Task: estimate the r²SCAN result for tetragonal NaPoSe₂ (No. 141).
Answer: density of states within about 0.4 eV of the Fermi energy 0.209 states/eV per atom

Task: estimate the r²SCAN result for orthorhombic RhPt₂AlGa (No. 65) ((1,1) superlattice) (remark: doubtful: the k-mesh, or the interpolation on it, may be too coarse).
Answer: density of states within about 0.4 eV of the Fermi energy 0.271 states/eV per atom

Q: What does r²SCAN give for cubic BaSrRuNbO₆ (No. 216) ((1,1) superlattice)?
A: The density of states within about 0.4 eV of the Fermi energy is 0.261 states/eV per atom, the spin polarisation of the electronic states near the Fermi level is -86.45 % and the maximum local spin moment is 0.794 Bohr magnetons.

Task: estimate the r²SCAN result for orthorhombic Ir₂SnGe (No. 57) ((2,2) superlattice).
Answer: density of states within about 0.4 eV of the Fermi energy 0.336 states/eV per atom

Q: What does mBEEF give for C54 TiGe2 (Fddd)?
A: The density of states within about 0.4 eV of the Fermi energy is 0.366 states/eV per atom.

Q: What does WC give for monoclinic Nb₄Te₄SeS (No. 8) ((1,1) superlattice)?
A: The density of states within about 0.4 eV of the Fermi energy is 0.405 states/eV per atom.

Q: What does PBEsol give for tetragonal TaRhCoCd (No. 119)?
A: The density of states within about 0.4 eV of the Fermi energy is 0.495 states/eV per atom.

Task: estimate the r²SCAN result for orthorhombic V₅Pt (No. 65).
Answer: density of states within about 0.4 eV of the Fermi energy 0.814 states/eV per atom

Task: estimate the LAK result for tetragonal TiPtCuAu (No. 119).
Answer: density of states within about 0.4 eV of the Fermi energy 0.577 states/eV per atom, spin polarisation of the electronic states near the Fermi level 24.92 % and maximum local spin moment 0.441 Bohr magnetons

Task: estimate the PBEsol result for orthorhombic BaAg₂ZnGe (No. 44).
Answer: density of states within about 0.4 eV of the Fermi energy 0.370 states/eV per atom

Q: What does WC give for orthorhombic W₂SiGe₃ (No. 38)?
A: The density of states within about 0.4 eV of the Fermi energy is 0.236 states/eV per atom.

Q: What does revTPSS give for tetragonal Ta₂Pd (No. 129)?
A: The density of states within about 0.4 eV of the Fermi energy is 0.787 states/eV per atom.